Simulation summary

| Formula | Symmetry | Case | Method | Remark | Result |
|---|---|---|---|---|---|
| surface reaction CH₂CC* → CHCC* + H* over θ-CuAl₂(101) (Al/Cu termination) | - | - | r²SCAN+rVV10//rev-vdW-DF2 | not checked against measurements; the surface itself rearranges | ΔE of reaction with adsorbates at infinite separation 0.22 eV |
| V_O–H pair near the Al₂O₃/Al₀.₂₅Ga₀.₇₅N(0001) heterointerface | - | 0.8 Å into the amorphous Al2O3 from interface 1, the Ga face, (0001), of Al0.25Ga0.75N against Al2O3 | HISS | one site in one model; a nearby site is lower; a lower state of another sort isn't counted; a lower structure may be missing; the passivant doesn't stay bonded at the defect; not checked against measurements | binding energy of H relative to a free H atom (positive if bound), charge state +2 before and after binding 1.67 eV; H binding energy Eb (free-atom reference, EF at the Al₀.₂₅Ga₀.₇₅N VBM, positive = bound) 4.34 eV |
| hydroxylated m-HfO₂(-111) surface bearing 2.3 terminal and 2.3 bridging OH plus 2.3 H₂O per nm² | - | reaction O-H* + Ta(NMe2)5 → O-Ta(NMe2)4* + HNMe2 (first ligand exchange), 1.31 nm² cell | HSE06-D3(BJ)//r²SCAN+rVV10 | r2SCAN+rVV10 missed its lab check on barriers | surface reaction barrier from the adsorbed reactant, E_act 0.22 eV; transition-state energy relative to the separated reactants -0.92 eV; reverse activation energy from the adsorbed products 0.51 eV |
| a-Si₃N₄ surface (4.3 NH₂ nm⁻², 4.3 NH nm⁻²) | - | band of the scissor of NH2 bonded to Si (4 modes per cell) at the reacting site before the step N-H* + HfCl4 → N-HfCl3* + HCl, 1.2 nm² cell | r²SCAN+rVV10 | not checked against measurements; one small patch, and a learned potential made the glass | IR band intensity per simulation cell (electric field along the surface normal) 97 km/mol |
| bare θ-TaN(0001), ending in Ta | - | C atom (in CH3O; bonded to 3 H and O) of reacted MeOH (split into CH3O (on Ta) and H (on Ta)), coverage 1.12 per nm² | RPBE ΔSCF on r²SCAN+rVV10 geometries | not checked against measurements; the surface is metastable, as it has a lower form; other products may be lower | core-level C 1s binding-energy shift (relative to C bonded to 3 H and O in gaseous MeOH, after adding the adsorbate-free surface's work function) -1.09 eV |
| the reaction MoO2Br2* → MoO2Br* + Br* on Mo(321) precovered with 7.2 CH3 per nm² | - | 1.11 nm² cell | harmonic transition-state theory on optB88-vdW//rev-vdW-DF2 | the same calculation in rev-vdW-DF2 missed its lab check on clean surfaces' barriers; the layer rearranges into a higher form than its reference, and a lower one may exist; the search may have missed a lower arrangement of the layer; may be too fast, as any rise to the separated fragments isn't counted; further bonds break past the saddle | lg(k_fwd/s⁻¹) at 200 °C 6.0; lg(k_fwd/s⁻¹) at 300 °C 7.2; lg(k_fwd/s⁻¹) at 400 °C 8.1; log10(reaction probability per collision from the gas) at 300 °C, site blocking by the layer ignored 0.0 |
| alpha-quartz SiO2 | P3221 | Ge on Si's site next to interstitial Cu, in its lowest form at each charge | HSEsol | not checked against measurements | relaxation volume for q = +1, EF at the VBM 10.2 Å³; ΔV_rel (q = +1, EF = EC) 26.9 Å³; dE_f/dε_∥ ((001) biaxial strain, tension positive, charge state +1, EF = E_VBM) -46 meV/%; minimum ∂E_form/∂ε over orientations, uniaxial tension along [100] with lateral relaxation, charge state +1, Fermi level at Ev -33 meV/%; upper limit over orientations of the formation energy vs. tensile strain slope, uniaxial stress along [100], charge +1, Fermi energy at the valence band edge -12 meV/% |
| bare SrO-terminated tetragonal SrTiO₃(001) | - | etch step SOCl2(g) → Cl (on 4 Sr) + SOCl (on 1 O and 3 Sr), with the surface's Ti-O, Sr-O, Sr-O and Sr-O parted (SOCl2 breaking its S-Cl bond), 1.21 nm² cell | ωB97M-V//r²SCAN+rVV10 | not checked against measurements; a higher saddle may lie on the way; a lower path may exist; the path starts from an adduct; the saddle covers only a later part of the step; the saddle covers only part of the step; the saddle may be that of another motion | activation barrier in the reverse direction 1.10 eV |
| Mn_6 cluster on the bare buckled-dimer Si(100) surface in its p(2×2) cell | - | lowest form found, unreacted with the surface | r²SCAN+rVV10 | this method missed its lab check; an atom lies within the surface; the flat form isn't level | average energy per atom needed to remove all atoms of the cluster from the surface to vacuum as free atoms 3.27 eV; reaction energy for dissociation into adsorbed fragments of 3 and 3 atoms 0.76 eV |
| anatase titanium(IV) oxide | No. 141 | cobalt incorporated on the titanium sublattice, charge -2, spin 3/2, about C2 symmetry, nucleus: Co with 6 O at 2.02 to 2.13 Å, part of the defect and with the most spin | PBEsol on HSE06 geometries | transition-metal guests' couplings missed their lab check; another electronic state than HSE06's; the orbital term is left out, and may be large | ⁵⁹Co isotropic hyperfine parameter a -139 MHz; axial hyperfine interaction constant b for Co-59 (A∥ = a + 2b) -35.3 MHz |
| Ir | Fm-3m | cleavage through a sheet of interstitial O in the (111) plane, 3.91 O per nm² or 1 per 4 primitive cells of the plane, neutral cell, cut between atomic planes 2.22 Å apart | RPBE on rescaled r²SCAN geometries | not checked against measurements | change in rigid work of separation per O atom relative to the pure crystal -2.90 eV; σ_max of the rigid traction–separation curve (estimated at the r²SCAN peak position) 24.6 GPa; relative change in maximum cleavage stress with respect to the pristine crystal, estimated at the separation where the r²SCAN traction peaks -34.0 % |
| bixbyite diindium trioxide | No. 206 | iridium incorporated on the indium sublattice, charge +1, spin 1/2, on the In site with 6 O at a mean 2.18 Å, about Ci symmetry, nucleus: Ir with 6 O at 2.00 to 2.06 Å, part of the defect and with the most spin | HSE | transition-metal guests' couplings missed their lab check; much of the isotropic part may be the PAW potential's error; the PAW potential made test molecules' isotropic parts too large; the orbital term is left out, and may be large; the isotropic part lacks core polarization; in a test radical the isotropic part was over 25% off the all-electron value | ¹⁹³Ir isotropic hyperfine parameter a -72.8 MHz |
| gaseous Ir(N(CH3)2)Cl2 | - | - | PBE0-D3(BJ)//ωB97X-D3(BJ) | strong spin-orbit coupling is left out | E(triplet) − E(singlet) 25.3 kJ/mol |
| short-circuited RuAl(110)/Hf₀.₅Zr₀.₅O₂(001)/RuAl(110) capacitor with a ferroelectric Pca2_1 film | - | 8 cation planes thick, ordered alloy, CsCl-type RuAl strained to fit the film, abrupt single-domain model, polarization counted from cubic fluorite, with 1/2 F added for each outermost cation at its top interface, polarized away from the top interface | r²SCAN+rVV10 | the same calculation in HSE06 missed its lab check | Φn (P pointing away from the interface) 1.53 eV; electron injection barrier at the electrode to which the polarization points 1.72 eV; hole barrier Φh at the interface with negative bound polarization charge 3.09 eV; p-type Schottky barrier with polarisation pointing towards the interface 2.90 eV |
| pre-reaction complex for the gas-phase abstraction reaction InCl₃ + GeH₃ → InCl₂ + GeH₃Cl | - | doublet | ωB97X-D3(BJ) | - | ΔS with respect to the free reactants at 298 K and 1 bar -125.6 J/(mol K); bond length d_In–Ge of the additional bond between the two reacting species 2.82 angstrom; Mayer bond order (MBO) of the additional In–Ge bond linking the reactants 0.42; net charge of the first reactant fragment from Hirshfeld population analysis -0.24 e; summed atomic spin populations Σρ_spin of the reactant 1 fragment 0.38 |
| a single Zn adatom on Pd(100) | - | - | GGA-PBEsol | - | nearest-neighbour distance to Pd at the saddle point for the most facile hop 2.40 angstrom; vertical distance above the clean surface's outermost atom at the saddle of the minimum-barrier hop 1.91 angstrom; Bader partial charge at the lowest-barrier hop's transition state 0.36 e; abs(ms) of the adatom from Hirshfeld partitioning, saddle point of the lowest-barrier hop 0.00 μ_B |
| Rh(hfac)(CO)₂ adsorbed on Rh(100) | - | hfac: hexafluoroacetylacetonate | rev-vdW-DF2 | this method missed its lab check on binding energies | harmonic Gibbs free energy of adsorption at 10 Pa and 200 °C -2.78 eV; harmonic Gibbs free energy of adsorption at 10 Pa and 300 °C -2.46 eV; harmonic Gibbs free energy of adsorption at 10 Pa and 400 °C -2.14 eV |
| NbOI₂-type NbOFCl monolayer, Cl/F bridge-ordered, metals dimerized across Cl | - | relaxed from a polar start | DFT-LDA | not checked against measurements; it has no polar well; another form is lower than the polar one | absolute VBM position (referenced to the vacuum above) -5.803 eV; vacuum-aligned CBM (top-side vacuum reference) -5.372 eV |
| an O vacancy near the interface of amorphous ZrO2 on amorphous SiO2 | - | 5.6 Å into the amorphous SiO2 from interface 2, at a site bonded to 2 Si, Fermi level at the VBM of amorphous ZrO2, against O2 molecules | r²SCAN | one site in one model; not checked against measurements | formation energy (q = 0) 5.00 eV |
| amorphous Ga₂O₃ | - | Ga atom (bonded to 5 O; to 4 O without the defect; 3.43 Å from the defect) at an O vacancy (charge +2; the missing O was bonded to 3 Ga; nearest metals Ga at 1.9 Å, Ga at 1.9 Å, Ga at 2.0 Å, Ga at 3.1 Å and Ga at 3.2 Å) | r²SCAN | not checked against measurements; a learned potential made the glass; without the cell's charged background, about 0.2 eV higher per unit of positive charge; with the core hole its sign may differ | initial-state contribution to the Ga 1s binding energy shift from the average over Ga atoms in the defect-free film 0.01 eV; change in the atom's initial-state Ga 1s binding energy on introducing the defect 0.17 eV |
| the aqueous oxidation of the Si-Si bond of SiH3-SiH3 (a cluster model of silicon) by HO2⁻ | - | 4 further explicit waters, etchant at 1 mol/L, multistep oxidation | LC-ωPBE-D3(BJ)/SMD//B3LYP-D4 | this method missed its lab check; the change with temperature is unreliable | log10(k_Eyring/s⁻¹) per bond at 80 °C with 1 mol/L etchant -1.3 |
| reaction HfCp2Cl2(g) + 22/7 SiH2I2(g) → HfSi(s) + 10/7 CpH(g) + SiI4(g) + 10/7 C2H4(g) + 8/7 SiI2(g) + 2 HCl(g) | - | - | rev-vdW-DF2 | this method missed its lab check, putting depositions too far uphill | ΔE_rxn (electronic) 4.81 eV; Gibbs reaction energy at 200 °C, all gases at 1 bar each 2.92 eV; Gibbs reaction energy at 300 °C, all gases at 1 bar each 2.51 eV; Gibbs reaction energy at 400 °C, all gases at 1 bar each 2.11 eV |
| bare W(110) | - | C atom (in C8H21N2Si; bonded to 2 H, N and C; C-N 1.46 Å, C-C 1.52 Å; one of 2 alike) of reacted SiH2(NEt2)2 (split into C8H21N2Si (on W) and H (on W)), coverage 0.67 per nm² | PBEsol ΔSCF on r²SCAN+rVV10 geometries | its lab check passed, but had no case like this; other products may be lower; the hole is probably overscreened in this small cell; a charge-transfer final state, so the main line may lie higher | C 1s binding energy (referenced to the Fermi level, calibrated to one measured line) 285.97 eV |
| amorphous phase of In-Ga-Zn-O with 1:1:4 cation stoichiometry | - | Zn atom (neighbours O at 1.97, 2.01 and 2.01 Å; H at 1.65 Å; nearest metal Zn at 2.57 Å; 1.65 Å from the defect) at an O vacancy holding one H (charge +1; as H on metal; the missing O was bonded to 1 In and 2 Zn; nearest metals Zn at 1.7 Å, Zn at 1.7 Å, Zn at 2.8 Å, In at 3.0 Å and In at 3.3 Å) | r²SCAN | not checked against measurements; a learned potential made the glass; includes a lasting rearrangement of the glass; without the cell's charged background, about 0.2 eV higher per unit of positive charge; with the core hole its sign may differ | initial-state contribution to the Zn 1s binding energy shift from the average over Zn atoms in the defect-free film 0.49 eV; change in the atom's initial-state Zn 1s binding energy on introducing the defect 0.34 eV |